DFT results

Formula & Space group & Functional & Compression modulus [GPa] \\
\hline
V-Pd-Ga compound V6PdGa & Pm-3, #200 & r²SCAN & 157 \\